Computed values

With DFT-LDA, we obtain for the (100) surface of TiNbO4 (P-421m) (7.0 Å film) a mean nearest-neighbour (NN) spacing of 1.871 Å, a slab thickness between the outermost nuclei of 6.565 Å and a shortest interatomic distance of 1.811 Å.

With GGA-PBEsol, we obtain for the (0001) surface of alpha-Ga2O3 (R-3c) (9.0 Å film) a mean nearest-neighbour (NN) spacing of 1.880 Å, a slab thickness between the outermost nuclei of 6.839 Å and a shortest interatomic distance of 1.782 Å.

Calculations on the (11-20) face of Cd₂MgS₂Se (#156) (slab thickness = 8.4 Å) with GGA-PBE yield a mean nearest-neighbour (NN) spacing of 2.486 Å, a slab thickness between the outermost nuclei of 6.753 Å and a shortest interatomic distance of 2.390 Å.

With rev-vdW-DF2, we obtain for a sheet of PbI2 (Cmce) (4 layers) a mean nearest-neighbour (NN) spacing of 3.245 Å, a thickness between the outermost atoms of 25.52 Å and an average spacing between adjacent layers of 7.236 Å.

With GGA-PBE, we obtain for the (11-20) face of Mo₂N (#166) (slab thickness = 4.4 Å) a mean nearest-neighbour (NN) spacing of 1.990 Å, a slab thickness between the outermost nuclei of 3.357 Å and a shortest interatomic distance of 1.954 Å.

With r²SCAN, we obtain for the (10-10) face of MgZn2-type Mg₂Ba (slab thickness = 17.0 Å) a mean nearest-neighbour (NN) spacing of 3.339 Å, a slab thickness between the outermost nuclei of 15.45 Å and a shortest interatomic distance of 3.061 Å.

Calculations on the (100) face of CoIr₂ (#71) (slab thickness = 6.7 Å) with GGA-PBEsol yield a mean nearest-neighbour (NN) spacing of 2.518 Å, a slab thickness between the outermost nuclei of 5.099 Å and a shortest interatomic distance of 2.486 Å.

With GGA-PBE, we obtain for the (001) face of AlNi (#198) (slab thickness = 9.3 Å) a mean nearest-neighbour (NN) spacing of 2.410 Å, a slab thickness between the outermost nuclei of 7.661 Å and a shortest interatomic distance of 2.371 Å.

With PBE+D3(BJ), we obtain for a 2D slab of VTiS₄ (#10) (layer number N = 1) a mean nearest-neighbour (NN) spacing of 2.365 Å, a thickness between the outermost atoms of 2.944 Å, a unit-cell edge length a of 3.247 Å and a lattice constant b of 5.628 Å.

With GGA-PBE, we obtain for the (001) surface of orthorhombic TiNiSi (Pnma) (7.0 Å film) a mean nearest-neighbour (NN) spacing of 2.395 Å, a slab thickness between the outermost nuclei of 5.701 Å and a shortest interatomic distance of 2.277 Å.

Calculations on a 2D slab of orthorhombic NiTa₂Se₅ (layer number N = 1) with PBE+D3(BJ) yield a mean nearest-neighbour (NN) spacing of 2.469 Å, a thickness between the outermost atoms of 4.405 Å, a unit-cell edge length a of 3.448 Å and a lattice constant b of 15.55 Å.

Calculations on the (010) face of TiS₂ (#29) (slab thickness = 11.8 Å) with GGA-PBE yield a mean nearest-neighbour (NN) spacing of 2.337 Å, a slab thickness between the outermost nuclei of 10.92 Å and a shortest interatomic distance of 2.265 Å.

With GGA-PBE, we obtain for the (10-10) surface of LiAg (R-3m) (5.9 Å film) a mean nearest-neighbour (NN) spacing of 2.702 Å, a slab thickness between the outermost nuclei of 5.056 Å and a shortest interatomic distance of 2.623 Å.

With GGA-PBE, we obtain for the (111) face of In (#229) (slab thickness = 18.7 Å) a mean nearest-neighbour (NN) spacing of 3.223 Å, a slab thickness between the outermost nuclei of 16.99 Å and a shortest interatomic distance of 3.155 Å.

With GGA-PBEsol, we obtain for the (11-20) face of Pb₄GeSeTe₄ (#160) (slab thickness = 8.8 Å) a mean nearest-neighbour (NN) spacing of 2.902 Å, a slab thickness between the outermost nuclei of 7.173 Å and a shortest interatomic distance of 2.522 Å.

Calculations on the (010) surface of Sr3Ca2O5 (C2/m) (7.0 Å film) with DFT-LDA yield a mean nearest-neighbour (NN) spacing of 2.271 Å, a slab thickness between the outermost nuclei of 5.283 Å and a shortest interatomic distance of 2.200 Å.